{"compound": "Mn/Ti(0001) (single adatom, 3% biaxial compression)", "method": "PBEsol", "remark": "the adatom is metastable, as it's lower once it enters or rearranges the surface; probably depends on the cell's size; functionals disagree on its spin; the clean slab's structure differs between functionals", "nearest-neighbor Ti distance at the lowest-energy site [Å]": 2.23, "vertical adatom height in the most favourable adsorption site, referenced to the clean surface's outermost atom [Å]": 1.06, "absolute Hirshfeld spin moment of the adatom at its most stable site [μB]": 0.00}